Computed values

the gas-phase reaction Ta(NtBu)(NEtMe)3 + NH3 → Ta(NtBu)(NH2)(NEtMe)2 + HNEtMe | r2SCAN-D4//PBE0-D3(BJ) (remark: not checked against measurements) | reaction enthalpy at 298 K: 6.1 kJ/mol
amorphous Ta$_{2}$O$_{5}$ surface bearing 4.7 OH groups per nm², reaction OH* + aniline → NHPh* + H2O, at a gas pressure of 10 Pa, in a 1.27 nm² simulation cell | transition-state theory on ωB97M-V//r2SCAN+rVV10 (remark: r2SCAN+rVV10 missed its lab check on sticking probabilities; one patch of a glass that a learned potential made; the slab has a lower form) | Arrhenius activation energy of the reaction from the adsorbed state (250 °C): 1.39 eV | log10 of the rate constant of the reaction from the adsorbed state in s⁻¹ (250 °C): -0.8 | log10 of the reverse rate constant in s⁻¹ (250 °C): 9.7 | log10 of the reaction probability per collision (250 °C): -4.8
cubic copper (Cu) (Fm$\bar{3}$m, #225), W solute atom at the (111) surface, stepped (557) surface, no reconstruction, close-packed A steps separated by 12.4 Å terraces, one topmost-layer Cu replaced by W every 7.6 Å along the bottom of the step | r2SCAN+rVV10 on rescaled PBEsol geometries | magnetic moment of W: 0.3 μB
wurtzite GaN (P63mc), interstitial N, charge +2, C1 but nearly Cs symmetry | PBEsol at r2SCAN's lattice | bond length N-N (at the defect): 1.200 Å
the gas-phase reaction ZnMe(NSi2H6) → ZnMe + NSi2H6, NSi2H6: disilylamido | PBE0-D3(BJ) | Zn-N distance to the leaving ligand in the reactant: 1.832 Å | total Wiberg-Mayer bond order to the leaving ligand: 0.37 | relaxed force constant of the bond that breaks: 295 N/m | Bader charge on the leaving ligand in the reactant: -0.61 e | electronic dissociation energy to unrelaxed fragments: 404 kJ/mol
bcc tungsten, F$_{\mathrm{i}}$ diffusion, path: the lowest for long-range travel | RPBE (remark: the same calculation in PBEsol missed its lab check) | migration volume (positive if pressure raises the barrier): 0.3 Å³ | slope of the migration barrier with tensile biaxial strain in the (110) plane (minimum over orientations): -125 meV/% | slope of the migration barrier with tensile biaxial strain in the (110) plane (maximum over orientations): 29 meV/% | slope of the migration barrier with tensile strain under uniaxial stress along [100] (minimum over orientations): -62 meV/% | slope of the migration barrier with tensile strain under uniaxial stress along [100] (maximum over orientations): 27 meV/%
C at the coincidence boundary between Ru (0001) and 3C-SiC (111) terminated by Si, 1 solute per 0.76 nm², 4:3 surface unit cell match, twist angle 30°, SiC strain 1.4% and 1.4% | DFT (PBEsol) (remark: not checked against measurements; an idealized interface, with no sites tried inside the SiC) | segregation energy from an interstitial site in bulk Ru (negative if bound) (most stable site): -0.60 eV
TiO$_{2}$ glass, one H2O molecule | transition-state theory on r2SCAN+rVV10 (remark: not checked against measurements; a learned potential made the glass; may hold only below about 10^1 Pa; for the intact gas, which may also react with the glass; uncertain by an order of magnitude or more; a real film may be far more permeable; in some cells the gas reacts beyond the saddle, or a lower path may be missing, or the gas only turns or shifts at the saddle) | log10 of the permeability in mol/(m s Pa) (dilute gas, 25 °C, median over 5 cells): -41.2
electron-impact ion-pair formation from gas-phase GeH$_{2}$(SiH$_{3}$) giving rearranged GeH(SiH$_{3}$)⁺ and H⁻ | CCSD(T)//ωB97X-D3(BJ) (remark: not checked against measurements) | thermochemical threshold energy at 0 K: 9.93 eV
beta-gallium(III) oxide (C2/m, #12), Au incorporated on the Ga sublattice, Wyckoff position 4i, 6-fold coordinated by O, average bond length 2.00 Å | DFT (r2SCAN) | distance from the Au atom to its nearest neighbour, O (charge +2): 1.99 Å | displacement of the Au atom from the lattice site (charge +2): 0.08 Å | distance from the Au atom to its nearest neighbour, O (charge +1): 2.00 Å | displacement of the Au atom from the lattice site (charge +1): 0.06 Å | distance from the Au atom to its nearest neighbour, O (charge -1): 2.09 Å | displacement of the Au atom from the lattice site (charge -1): 0.05 Å
gas-phase reaction SiFCl3 → SiFCl2 + Cl | a collision-limit estimate on ωB97M(2)//PBE0-D3(BJ) (remark: not checked against measurements) | log10 of an upper bound on the high-pressure rate constant in s⁻¹ (200 °C): -34.2 | log10 of an upper bound on the high-pressure rate constant in s⁻¹ (300 °C): -25.1 | log10 of an upper bound on the high-pressure rate constant in s⁻¹ (400 °C): -18.8
gas-phase reaction GeH3(OH) → GeH2(OH) + H | a collision-limit estimate on ωB97M-V//PBE0-D3(BJ) (remark: not checked against measurements) | log10 of an upper bound on the high-pressure rate constant in s⁻¹ (200 °C): -21.0 | log10 of an upper bound on the high-pressure rate constant in s⁻¹ (300 °C): -14.4 | log10 of an upper bound on the high-pressure rate constant in s⁻¹ (400 °C): -9.7
Zr–N bond scission in ZrF$_{3}$-NHZr(OH)$_{3}$ (oxidized Zr nitride surface cluster) by aqueous H$_{2}$O$_{2}$ with retention of the O–O bond, 3 additional explicit H₂O, etchant at 1 mol L⁻¹, path starting with binding of the new group at the metal center | ωB97M-V/SMD//B3LYP-D4 (remark: this method missed its lab check; includes the metal's uptake of water; the metal may hold too few waters; forms with a further bridge, which can be much lower, were left out) | electronic energy of the reactant complex relative to the separated reactants: -241.5 kJ/mol | electronic energy of the first transition state relative to the separated reactants (Zr-O forms): -214.5 kJ/mol | electronic energy of the first intermediate relative to the separated reactants (with the bond whole and a new group other than water on the metal): -225.0 kJ/mol | electronic energy of the second transition state relative to the separated reactants (H transfer): -228.9 kJ/mol | electronic energy of the second intermediate relative to the separated reactants (with the bond whole and a new group other than water on the metal): -254.0 kJ/mol | electronic energy of the third transition state relative to the separated reactants (Zr-O forms and Zr-N breaks): -190.6 kJ/mol
Ir(PF$_{3}$)* dissociation to Ir* + PF$_{3}$* over Al/Ir-terminated IrAl(110) | harmonic transition-state theory on optB88-vdW//rev-vdW-DF2 (remark: the same calculation in rev-vdW-DF2 missed its lab check on barriers; no saddle, as the path falls straight to the products) | log10 of the forward rate constant in s⁻¹ (200 °C): 0.4 | log10 of the forward rate constant in s⁻¹ (300 °C): 2.4 | log10 of the forward rate constant in s⁻¹ (400 °C): 3.9 | log10 of the backward rate constant in s⁻¹ (300 °C, per site at unit coverages): 3.3
the aqueous equilibrium [Sb(OH)4(H2O)2]⁺ ⇌ [Sb(OH)5(H2O)] + H⁺ | PBE0-D3(BJ)/SMD//B3LYP-D4 with 12 explicit outer waters (remark: the same calculation in ωB97M-V/SMD missed its lab check; the method's mean absolute error on like measurements is 2.2 log units) | pKa at 25 °C: -1.4
hydrogenated amorphous silicon carbide (SiC:H) with 42% H (modelled as Si40C44H60), reaction Si-C + H2 → Si-H + H-C of one molecule with one Si-C bond, mean over 3 typical bonds | PBE0-D3(BJ) on r2SCAN+rVV10 geometries (remark: the same calculation in r2SCAN+rVV10 missed its lab check on reaction energies; the glass is a bond-switching model) | reaction energy (from the free gas and the empty glass, negative if favourable): 0.53 eV
zinc-blende indium phosphide (F$\bar{4}$3m, #216), As incorporated on the P sublattice, BTE-RTA at 300 K, neutral defect density of 1e20 cm^-3 | HSE06 (partly with r2SCAN force constants) + T-matrix and Boltzmann transport (remark: the same calculation in r2SCAN missed its lab check) | phonon frequency (below which 50% of the heat is carried): 1.4 THz | phonon mean free path (below which 50% of the heat is carried): 480 nm
uncovered (111) face of iridium, C atom (in C6H18N3Si; bonded to 3 H and N; C-N 1.48 Å; one of 5 alike) of reacted SiH(NMe2)3 (split into C6H18N3Si (on Ir) and H (on Ir)), surface coverage 0.98 nm⁻² | r2SCAN ΔSCF on r2SCAN+rVV10 geometries (remark: its lab check passed, but had no case like this; other products may be lower) | core-level C 1s binding energy (from the Fermi level, calibrated to one measured line): 285.45 eV
hexagonal ruthenium (Ru) (P6$_{3}$/mmc, #194), copper on the ruthenium sublattice at the γ$_{us}$ configuration for (10$\bar{1}$0) slip by 1/3[$\bar{1}$2$\bar{1}$0] | DFT (r2SCAN) | Bader charge of Cu (on the site nearest the fault plane): 0.08 e | distance from Cu to its nearest atom (on the site nearest the fault plane): 2.552 Å | Bader charge of Cu (far from the fault): 0.06 e | distance from Cu to its nearest atom (far from the fault): 2.647 Å | relaxation volume (far from the fault): -1.2 Å³
Ti(NH$_{2}$)* dissociation to Ti* + NH$_{2}$* over N/Ti-terminated TiN(100) | RPBE//rev-vdW-DF2 (remark: this method puts whole depositions too far uphill) | reaction energy (each species adsorbed separately): 1.36 eV
TiF$_{4}$* + AlH$_{3}$* → AlH$_{3}$F* + TiF$_{3}$* on Al$_{3}$Ti(110) (Al termination) | rev-vdW-DF2 | Ti-F distance in the transition state (breaking bond): 3.00 Å | F-Al distance in the transition state (forming bond): 2.30 Å | magnitude of the transition state's imaginary frequency (rigid slab): 163 cm-1 | net Bader charge on the adsorbate in the transition state: -3.21 e | zero-point correction to the forward barrier: -0.05 eV
sinoite (disilicon dinitride oxide), C incorporated on the N sublattice complexed with interstitial H, charge -1, spin 1/2, about C1 symmetry, nucleus: H with 1 C at 1.76 Å and 1 Si at 1.80 Å, part of the defect and with the most spin | r2SCAN on HSE06 geometries (remark: this charge is never the stable one) | isotropic ¹H hyperfine coupling a: 588 MHz | axial ¹H hyperfine coupling b (A∥ = a + 2b): 12.9 MHz | net spin on the atom (in its Voronoi cell): 0.353 electrons
bixbyite indium(III) oxide (Ia$\bar{3}$, #206), Sc incorporated on the In sublattice, on In bonded to 6 O at 2.19 Å on average, magnetization 1 μB per cell at charge +1 and 0 μB per cell at charge 0 | hybrid DFT (HSE06) (remark: from an extrapolated curve; such barriers missed their lab check, and real ones can be far lower) | Marcus capture barrier (electron capture at charge +1): 0.57 eV
hydroxylated monoclinic HfO2(-111), with 2.3 terminal OH and 2.3 bridging OH per nm², band of the Hf-O stretch of OH bonded to Hf (mixed with the torsion of OH bonded to Hf; one mode per cell) at the reacting site before the step OH* + EtSH → SEt* + H2O, 1.3 nm² cell | DFT (PBEsol) (remark: such values missed their lab check in r2SCAN+rVV10) | harmonic wavenumber: 508 cm-1
electron capture by gaseous Ga(OAc)$_{3}$ with loss of OAc and rearrangement of the resulting Ga(OAc)$_{2}$⁻ ion | PBE0-D3(BJ)//ωB97X-D3(BJ) (remark: not checked against measurements) | thermochemical threshold energy at 0 K: 2.10 eV
amorphous indium-gallium oxide (1:1 In:Ga), O atom (bonded to 1 In and 2 Ga; to 2 In and 2 Ga without the defect; 2.99 Å from the defect) at interstitial H (charge -1; as a hydroxyl; nearest metals Ga at 2.4 Å, Ga at 2.5 Å, Ga at 2.5 Å, Ga at 2.8 Å and In at 2.9 Å) | HSE06 on r2SCAN geometries (remark: such values missed their lab check; a learned potential made the glass; it may ionize in a larger cell; metals trap two of the electrons, and in HSE06 such forms are almost never as stable as charge +1; includes a lasting rearrangement of the glass) | quadrupole coupling C_Q of ¹⁷O: 4.81 MHz
c-silicon, Cl at a substitutional site, in the q = +1 charge state | DFT (r2SCAN) (remark: rough, as its electronic state depends on the k-points; rough, as an atom is too loosely held to be harmonic; its structure depends on the supercell's size) | stretching force constant between Cl and Si (the nearest Si): 2.9 eV/Å² | stretching force constant between Cl and Si (the 2nd to 4th nearest Si): -0.3 eV/Å²
monoclinic ZrO2 (P21/c), N on O's site next to a vacancy of O, in its lowest form at each charge | hybrid DFT (HSE06) (remark: not checked against measurements) | lowest principal value of the elastic dipole (positive if it expands the crystal) (charge +1, Fermi level at the valence band top): -3.3 eV | middle principal value of the elastic dipole (positive if it expands the crystal) (charge +1, Fermi level at the valence band top): 2.4 eV | highest principal value of the elastic dipole (positive if it expands the crystal) (charge +1, Fermi level at the valence band top): 3.2 eV
monoclinic (P21/c) HfO2 with Al on 12.5% of the cation sites and Nb on 12.5% of the cation sites, stress-free, one quasi-random Hf24Al4Nb4O64 cell | DFT (LDA) | mean static permittivity (at fixed strain): 19.0 | lowest principal static permittivity (at fixed strain): 15.6 | middle principal static permittivity (at fixed strain): 19.8 | highest principal static permittivity (at fixed strain): 21.5
clean (110) facet of Mo, MoCl5 adsorbed on a full inhibitor layer of 2,2,6,6-tetramethyl-3,5-heptanedione (enol) (bound by Hthd → C11H19O2* + ½ H2; 1.3 per nm²), at a gas pressure of 10 Pa, in a 1.54 nm² simulation cell | transition-state theory on r2SCAN+rVV10 (remark: not checked against measurements; with estimated vibrations) | log10 of the equilibrium fractional coverage by the intact molecule, ignoring reactions (400 °C): 0.0
single Ti adatom on suspended graphene with one C vacancy, biaxially stretched by 4% | HSE06+rVV10 on r2SCAN+rVV10 geometries (remark: the same calculation in r2SCAN+rVV10 missed its lab check) | binding energy (at its deepest site, against the free atom, positive if bound): 8.69 eV | energy relative to an adatom on the pristine sheet (at its deepest site): -6.83 eV
gaseous tert-butanol (tBuOH), O atom (bonded to H and C), isolated molecule | RPBE ΔSCF on r2SCAN+rVV10 geometries | core-level O 1s binding energy (from the vacuum level, calibrated to one measured line): 538.23 eV | core-level O 1s binding-energy shift (relative to O bonded to 2 H in gaseous H2O): -1.67 eV